Simulation summary

- Bi4Sr8OF2 (#139), (103) face, a half-occupied layer of SrO termination above Sr: r2SCAN+rVV10 calculated forbidden gap width at the crystal surface 0.59 eV
- IrCa4 (#141), (110) face, 2 Ca termination above Ir: r²SCAN E_vac − EF 2.7 eV
- CaFe2O4-type Co2CaO4, vacancy on the Ca sublattice, growth conditions most conducive to defect formation: r2SCAN with HSE06 band edges formation energy in the -2 charge state with the Fermi level at the valence band maximum 5.10 eV
- ordered GaSe0.5S0.5 (#164): r2SCAN+rVV10 relaxation strain of the exfoliated layer 0.0 %, bulk layer spacing d 7.91 Å, shortest interlayer contact 3.82 Å
- AlYSr2Te5 (#36), vacancy on the Sr sublattice, Wyckoff 4a (0, 0.12, 0), at the chemical potential limit that most favors the defect: r2SCAN+rVV10 with HSE06 band edges (remark: further charges may be stable) formation energy (EF = Eg/2) 1.02 eV
- AgPdCaGe2 (#119), (001) face, a half-occupied layer of Ge termination above Ca: r²SCAN E_vac − EF 4.1 eV
- GaP (#216), migration of the Zr interstitial, zinc-blende, charge state +1, unpaired electrons: 3: r²SCAN (remark: If the spin changes on the way, to 1 unpaired electrons, the barrier in r2SCAN could be as low as 1.49 eV; If the spin changes on the way, to 1 unpaired electrons, the barrier in HSE06 could be as low as 1.59 eV) E_mig for 3D diffusion 2.33 eV
- 4H-SiC, N dopant on a C site paired with a Si-on-C antisite: HSE pairing energy (positive if bound) for N_C[+] + Si_C[0] -> (N_C-Si_C)[+] 0.04 eV, pairing energy (positive if bound) for N_C[+] + Si_C[0] + 2 e⁻ -> (N_C-Si_C)[−] 0.11 eV